* Ag$_3$AsSe$_4$ [#121]: GW (G0W0@HSE06) computed band gap 0.94 eV
* CoSr$_2$SbN [#123]: r²SCAN + spin-orbit coupling magnetic anisotropy constant -0.62 MJ/m³, magnetic anisotropy energy -0.45 meV per magnetic atom
* Bi$_6$Sr$_4$O$_{19}$ [#197]: r2SCAN meta-GGA rms displacement along one axis at 298 K (Sr) 0.114 Å, rms displacement along one axis at 298 K (Bi) 0.076 Å, rms displacement along one axis at 298 K (O) 0.106 Å
* TlAg2OsCl8 [P-1], 189Os Mössbauer spectrum: r²SCAN+rVV10 quadrupole coupling (Os) 4.28 mm/s, field gradient Vzz (Os) 6.00 ×10²¹ V/m², field gradient's asymmetry (Os) 0.58
* In$_2$GeSe [#122]: r²SCAN+rVV10 rms displacement at 298 K (In, c) 0.125 Å, rms displacement at 298 K (In, perpendicular to c) 0.125 Å, rms displacement at 298 K (Ge, c) 0.117 Å, rms displacement at 298 K (Ge, perpendicular to c) 0.120 Å, rms displacement at 298 K (Se, c) 0.111 Å, rms displacement at 298 K (Se, perpendicular to c) 0.110 Å
* Au$_2$FeSc$_3$ [#123]: r²SCAN + spin-orbit coupling magnetic anisotropy constant 0.36 MJ/m³, magnetic anisotropy energy 0.25 meV per magnetic atom
* YbO$_2$H$_2$Cl [#62], at 300 K: r²SCAN+rVV10 heat capacity weighted anharmonic linewidth percent of frequency 1.8
* HgNa$_2$OBr$_2$ [#63]: r²SCAN+rVV10 quadrupole coupling size (Hg) 585 MHz, highest NQR line (Hg) 293 MHz
* AuAg$_2$F$_3$ [#12]: r2SCAN meta-GGA field gradient Vzz (Au) -28.0 ×10²¹ V/m², field gradient's asymmetry (Au) 0.16, quadrupole coupling size (Au) 371 MHz, highest NQR line (Au) 186 MHz
* CoRbAsO$_4$ [#148]: r²SCAN+U Neel temperature 7.2 K
* Al$_2$GaCo$_5$B$_2$ [#127], neutral missing Al atom (V$_\text{Al}$), Al-rich: r2SCAN meta-GGA unrelaxed formation energy 3.28 eV
* ScGe$_2$TaO$_8$ [#119], holes in the valence band: HSE06 + spin-orbit coupling Seebeck coefficient at 300 K (doping 1e+18 per cm³) 728 μV/K, Seebeck coefficient at 300 K (doping 1e+19 per cm³) 530 μV/K, Seebeck coefficient at 300 K (doping 1e+20 per cm³) 335 μV/K, Seebeck coefficient at 300 K (doping 1e+21 per cm³) 159 μV/K
* Ga$_6$Au$_2$Ca [#123]: r2SCAN meta-GGA quadrupole coupling size (Au) 319 MHz, highest NQR line (Au) 160 MHz
* CdAg$_2$SiSeS$_3$ [#8]: r2SCAN meta-GGA rms displacement at 298 K (Ag, a) 0.197 Å, rms displacement at 298 K (Ag, b) 0.228 Å, rms displacement at 298 K (Ag, c) 0.176 Å, rms displacement at 298 K (Cd, a) 0.138 Å, rms displacement at 298 K (Cd, b) 0.137 Å, rms displacement at 298 K (Cd, c) 0.153 Å
* Nb$_3$CaO$_8$ [#8]: r2SCAN meta-GGA rms displacement at 298 K (O, a) 0.100 Å, rms displacement at 298 K (O, b) 0.108 Å, rms displacement at 298 K (O, c) 0.096 Å
* cubic double perovskite barium magnesium tungstate, Ba-on-Mg antisite defect (Ba$_\text{Mg}$): r²SCAN with HSE06 band edges unpaired electrons (charge +2) 0.00, unpaired electrons (charge +1) 1, unpaired electrons (charge 0) 0.00